DFT results

GeSCl (Cm); r2SCAN+rVV10; average net Bader charge per Ge atom: 1.24 e; average net Bader charge per S atom: -0.71 e; average net Bader charge per Cl atom: -0.54 e
CrB-type PtNd; r2SCAN meta-GGA; average net Bader charge per Nd atom: 1.56 e; average net Bader charge per Pt atom: -1.56 e
orthorhombic Mn₆SrO₁₁ (No. 36); r2SCAN+U; average net Bader charge per Sr atom: 1.66 e; average net Bader charge per Mn atom: 1.88 e; average net Bader charge per O atom: -1.17 e
triclinic C₂₄H₂₄MnN₆O₈S₂ (No. 2); r2SCAN+rVV10; average net Bader charge per N atom: -0.76 e; average net Bader charge per H atom: 0.24 e; average net Bader charge per Mn atom: 1.58 e; average net Bader charge per C atom: 0.06 e; average net Bader charge per O atom: -1.38 e; average net Bader charge per S atom: 3.36 e
WBe12 (I4/mmm); r2SCAN meta-GGA; average net Bader charge per W atom: -1.80 e; average net Bader charge per Be atom: 1.16 e
crawfordite (Na₃SrCO₇P); r2SCAN meta-GGA; average net Bader charge per Na atom: 0.90 e; average net Bader charge per Sr atom: 1.65 e; average net Bader charge per C atom: 2.32 e; average net Bader charge per P atom: 3.85 e; average net Bader charge per O atom: -1.50 e
tetragonal Nb₄KO₆ (No. 123); r2SCAN meta-GGA; average net Bader charge per K atom: 0.86 e; average net Bader charge per Nb atom: 1.70 e; average net Bader charge per O atom: -1.28 e
K3Pu3SnS8 (R-3m); r2SCAN+rVV10; average net Bader charge per K atom: 0.82 e; average net Bader charge per Pu atom: 1.85 e; average net Bader charge per Sn atom: 1.55 e; average net Bader charge per S atom: -1.19 e